Simulation summary

Compound & Space group & Method & Result \\
\hline
SrY5S6 & C2/m & r²SCAN & unscreened free-carrier plasma energy ħω_p 4.93 eV; minimum unscreened plasma energy over polarizations 4.50 eV; energy of the lowest-lying plasmon 2.75 eV; width Δ(ħω) of the transparency band above the plasmon 1.36 eV; Q_LSP (−ε′/ε″) at 633 nm 3.9; solar energy absorption of an opaque layer 26 % \\
LaMgPtZn2 & Imm2 & r²SCAN & unscreened free-carrier plasma energy ħω_p 5.25 eV; minimum unscreened plasma energy over polarizations 4.68 eV; energy of the lowest-lying plasmon 12.12 eV; Q_LSP (−ε′/ε″) at 633 nm 0.62; solar energy absorption of an opaque layer 32 %; T_lum (film thickness 10 nm) 31 % \\
ZrTa2C2 & Immm & r²SCAN & unscreened free-carrier plasma energy ħω_p 4.44 eV; minimum unscreened plasma energy over polarizations 3.19 eV; energy of the lowest-lying plasmon 21.78 eV; solar energy absorption of an opaque layer 48 %; T_lum (film thickness 10 nm) 26 %; width of the hyperbolic region 0.00 eV \\
HfTaSe4 & P2/m & r²SCAN+rVV10 & unscreened free-carrier plasma energy ħω_p 3.46 eV; minimum unscreened plasma energy over polarizations 1.17 eV; energy of the lowest-lying plasmon 19.92 eV; solar energy absorption of an opaque layer 62 %; T_lum (film thickness 10 nm) 52 %; width of the hyperbolic region 0.52 eV \\
CaZrSb2 & R3m & r²SCAN+rVV10 & unscreened free-carrier plasma energy ħω_p 2.80 eV; minimum unscreened plasma energy over polarizations 2.63 eV; energy of the lowest-lying plasmon 15.05 eV; solar energy absorption of an opaque layer 57 %; T_lum (film thickness 10 nm) 43 %; width of the hyperbolic region 0.00 eV \\
ZrMn2Al5 & I4/mmm & r²SCAN & unscreened free-carrier plasma energy ħω_p 3.03 eV; minimum unscreened plasma energy over polarizations 2.05 eV; energy of the lowest-lying plasmon 17.14 eV; solar energy absorption of an opaque layer 44 %; T_lum (film thickness 10 nm) 20 %; width of the hyperbolic region 0.00 eV \\
Sr2Ag3Zn4Ga & P-4m2 & r²SCAN & unscreened free-carrier plasma energy ħω_p 4.99 eV; minimum unscreened plasma energy over polarizations 4.00 eV; energy of the lowest-lying plasmon 10.09 eV; Q_LSP (−ε′/ε″) at 633 nm 1.1; solar energy absorption of an opaque layer 24 %; T_lum (film thickness 10 nm) 30 % \\
Zr2ZnSi & P2_1/m & r²SCAN & unscreened free-carrier plasma energy ħω_p 3.76 eV; minimum unscreened plasma energy over polarizations 2.44 eV; energy of the lowest-lying plasmon 16.64 eV; solar energy absorption of an opaque layer 50 %; T_lum (film thickness 10 nm) 32 %; width of the hyperbolic region 0.00 eV \\
Sr2PdAu4Ge3 & P-4m2 & r²SCAN & unscreened free-carrier plasma energy ħω_p 4.48 eV; minimum unscreened plasma energy over polarizations 3.19 eV; energy of the lowest-lying plasmon 12.53 eV; Q_LSP (−ε′/ε″) at 633 nm 0.05; solar energy absorption of an opaque layer 40 %; T_lum (film thickness 10 nm) 27 % \\
Y4Rh3 & R-3m & r²SCAN & unscreened free-carrier plasma energy ħω_p 3.71 eV; energy of the lowest-lying plasmon 11.25 eV; Q_LSP (−ε′/ε″) at 633 nm 0.28; solar energy absorption of an opaque layer 43 %; T_lum (film thickness 10 nm) 35 %; width of the hyperbolic region 0.00 eV \\
Sc2MgRh4In & P4/mmm & r²SCAN & unscreened free-carrier plasma energy ħω_p 4.34 eV; energy of the lowest-lying plasmon 12.28 eV; Q_LSP (−ε′/ε″) at 633 nm 0.46; solar energy absorption of an opaque layer 42 %; T_lum (film thickness 10 nm) 36 %; width of the hyperbolic region 0.00 eV \\
Hf2PdZn16 & R3m & r²SCAN & unscreened free-carrier plasma energy ħω_p 3.99 eV; energy of the lowest-lying plasmon 13.41 eV; solar energy absorption of an opaque layer 40 %; T_lum (film thickness 10 nm) 20 %; width of the hyperbolic region 0.00 eV; average interband ε₂ between 800 and 2500 nm 44 \\